First-principles data

| compound | space group | case | functional | remark | result |
|---|---|---|---|---|---|
| cubic N3OTi4 | Pm-3m, cubic | temp. 300 K | r²SCAN | metallic, and in good metals electrons carry most of the heat; the lattice part leaves out scattering by electrons, so may be too high | electronic thermal conductivity by Wiedemann Franz at 300 K 26 W/(m K); lattice thermal conductivity 57 W/(m K); isotopically pure lattice thermal conductivity 65 W/(m K); lattice thermal conductivity in 100 nm grains 22 W/(m K); lattice thermal diffusivity 17 mm²/s; isochoric heat capacity 3.31 MJ/(m³ K); heat capacity weighted anharmonic linewidth percent of frequency 0.94 |
| Co3Cr4(PO4)6 | P-1 | at 300 K | r2SCAN+U | - | lattice thermal conductivity 6.0 W/(m K); isotopically pure lattice thermal conductivity 6.0 W/(m K); lattice thermal conductivity in 100 nm grains 3.9 W/(m K); lattice thermal diffusivity 2.4 mm²/s; isochoric heat capacity 2.48 MJ/(m³ K); heat capacity weighted anharmonic linewidth percent of frequency 1.3 |
| K(NH3)2NH2 | C2221 | - | r2SCAN+rVV10 and r2SCAN | - | largest longitudinal e 0.04 C/m²; largest longitudinal d 2.1 pC/N; largest shear d 8.3 pC/N; size of hydrostatic d 0.0 pC/N; largest longitudinal g 42.1 mV m/N; largest thickness coupling k2 0.1 % |
| Ag2ZnSiO4 | I-4 | electrons | HSE06 + SOC | - | highest power factor over relaxation time (300 K) 2.5 ×10¹⁰ W/(m K² s); highest power factor over relaxation time (600 K) 6.9 ×10¹⁰ W/(m K² s); highest power factor over relaxation time (900 K) 12 ×10¹⁰ W/(m K² s) |